Computed values

the gas-phase dissociation PhCOOH → Ph + HOCO, parent molecule: benzoic acid by CCSD(T)//ωB97X-D3(BJ) (remark: not checked against measurements) => BDE at 0 K 4.65 eV
gas-phase dissociation Ir(EtCp)(cod) → Ir(cod) + EtCp, cod: 1,5-cyclooctadiene by B2GP-PLYP-D3(BJ)//ωB97X-D3(BJ) (remark: not checked against measurements) => BDE at 0 K 5.30 eV
the gas-phase dissociation IrO2Br2 → IrO2Br + Br by CCSD(T)//ωB97X-D3(BJ) (remark: not checked against measurements; some of this molecule's thresholds have a large triples correction) => BDE at 0 K 0.70 eV
cleavage of the HfH2–O bond in gas-phase Hf(O)H2 by CCSD(T)//ωB97X-D3(BJ) (remark: not checked against measurements) => BDE at 0 K 7.91 eV
gas-phase dissociation SiF3(Me-amd) → SiF3 + Me-amd, Me-amd: N,N'-dimethylacetamidinato by B2GP-PLYP-D3(BJ)//ωB97X-D3(BJ) (remark: not checked against measurements) => BDE at 0 K 4.78 eV
gas-phase dissociation c-C4H2F4 → C4HF4 (SMILES FC1(F)[C]=CC1(F)F) + H, parent molecule: 3,3,4,4-tetrafluorocyclobutene by CCSD(T)//ωB97X-D3(BJ) (remark: not checked against measurements) => BDE at 0 K 4.99 eV
gas-phase dissociation Si(tBu)F2 → Si(tBu)F + F by ωB97M-V//ωB97X-D3(BJ) (remark: not checked against measurements) => BDE at 0 K 5.09 eV
gas-phase dissociation GeH3(NHMe) → GeH3 + NHMe by ωB97M-V//ωB97X-D3(BJ) (remark: not checked against measurements) => BDE at 0 K 3.23 eV
gas-phase dissociation AlH3(NHMe2) → AlH2(NHMe2) + H by ωB97M-V//ωB97X-D3(BJ) (remark: not checked against measurements) => BDE at 0 K 3.85 eV
gas-phase dissociation Rh(acac)(C2H4)2 → Rh(C2H4)2 + acac, acac: acetylacetonato by B2GP-PLYP-D3(BJ)//ωB97X-D3(BJ) (remark: not checked against measurements) => BDE at 0 K 3.96 eV
the gas-phase dissociation SnCl3(OMe) → SnCl2(OMe) + Cl by B2GP-PLYP-D3(BJ)//ωB97X-D3(BJ) (remark: not checked against measurements) => BDE at 0 K 3.53 eV
cleavage of the CH2–S bond in gas-phase H2CS by ωB97M-V//ωB97X-D3(BJ) (remark: not checked against measurements) => BDE at 0 K 5.66 eV